Crystal; Symmetry; Case; Theory; Remark; Result
tetragonal TaNbPd; #129; (100) slab, 8.2 Å film; DFT (PBEsol); -; D(E) averaged from about 0.2 eV below to about 0.2 eV above E_F 0.939 states/eV per atom
tetragonal AgAl; #129; -; TASK; -; D(E) averaged from about 0.2 eV below to about 0.2 eV above E_F 0.319 states/eV per atom
tetragonal Ti₂TaGe₂; #127; -; HSE03+SOC; -; D(E) averaged from about 0.2 eV below to about 0.2 eV above E_F 0.370 states/eV per atom
tetragonal Ti₂NbZn₃; #123; (110) slab, 7.9 Å film; DFT-LDA; -; D(E) averaged from about 0.2 eV below to about 0.2 eV above E_F 1.150 states/eV per atom
hexagonal CaLa₂Ag₆; #191; (101̄0) slab, 7.1 Å film; DFT (PBEsol); doubtful; D(E) averaged from about 0.2 eV below to about 0.2 eV above E_F 0.917 states/eV per atom
tetragonal MgSc₂Ir; #123; -; r2SCAN meta-GGA; -; D(E) averaged from about 0.2 eV below to about 0.2 eV above E_F 0.543 states/eV per atom
tetragonal VRuCoGa; #99; -; HSE06 hybrid DFT; -; "D(E) averaged from about 0.2 eV below to about 0.2 eV above E_F 0.328 states/eV per atom; near-E_F spin polarization 80.54 %; max. atomic spin moment m_s 1.492 μB"
La6CSb2; -; (111) film, about 12 Å thick (on the ordered crystal's own axes); PBEsol+SOC; -; D(E) averaged from about 0.2 eV below to about 0.2 eV above E_F 1.220 states/eV per atom
Ni3Cu2Ga; P-3m1; (11-20) surface, 7.9 Å film; DFT (PBEsol); -; D(E) averaged from about 0.2 eV below to about 0.2 eV above E_F 0.527 states/eV per atom
Sc3ZnGa3Ge2; P-62m; -; DFT-LDA; -; D(E) averaged from about 0.2 eV below to about 0.2 eV above E_F 0.470 states/eV per atom
Ca2Cu3O5; Cmmm; (100) surface, 7.7 Å film; WC; -; D(E) averaged from about 0.2 eV below to about 0.2 eV above E_F 0.637 states/eV per atom
hexagonal Zr₃PtPd₂Zn₃; #189; (101̄0) slab, 18.5 Å film; r2SCAN meta-GGA; -; D(E) averaged from about 0.2 eV below to about 0.2 eV above E_F 0.694 states/eV per atom